At the HSE level, the (O<sub>P</sub> + O<sub>P</sub>) complex in indium phosphide (charge +1, spin 1/2, about Cs symmetry, nucleus: P with 4 In at 2.56 Å, 6.53 Å from the atom with the most spin, mean of 2 alike) (remark: this charge is never the stable one; the isotropic part lacks core polarization) shows a ³¹P A-tensor principal component of least magnitude of 14.8 MHz, a ³¹P A-tensor principal component of second-largest magnitude of 15.2 MHz and a ³¹P principal hyperfine coupling constant (largest in magnitude) of 26.8 MHz.